{"compound": "Ag3TaSSe3", "space_group": "R3m, rhombohedral", "system": "-2.25% biaxial strain in the (0001) plane", "method": "r²SCAN", "V/N [Å³/atom]": 29.0}
{"compound": "MgZn2AsClI2", "space_group": "Pm, monoclinic", "method": "DD-r2SCANH+SOC", "calculated minimum direct band gap [eV]": 3.363}
{"compound": "Mg4CdZnO6", "space_group": "C2/m, monoclinic", "method": "CAM-B3LYP", "calculated bandgap [eV]": 7.52}
{"compound": "PdPtAgGa", "space_group": "I4/mmm, tetragonal", "system": "+2% biaxial strain in the (001) plane", "method": "rev-vdW-DF2", "V/N [Å³/atom]": 15.8}
{"compound": "Ag2Ga2S3Te", "space_group": "C2", "method": "r²SCAN", "min. optical phonon freq. at Γ (imag. as negative) [cm^-1]": 24.29}
{"compound": "TiRu2Sn", "space_group": "Fm-3m, cubic", "system": "on the lattice of ZrRu2Sn", "method": "HSE06", "calculated bandgap [eV]": 0.67}
{"compound": "ordered Cd0.25Zn0.75Se0.5S0.25Te0.25", "space_group": "Cm, monoclinic", "method": "PET-MAD-S 1.6 (machine-learned potential)", "min. optical phonon freq. at Γ (imag. as negative) [cm^-1]": 57.43}
{"compound": "RbZnP", "space_group": "P4/nmm, tetragonal", "method": "rSCAN", "remark": "doubtful: it includes the strain energy of another functional's geometry", "formation enthalpy [eV atom⁻¹]": -0.48}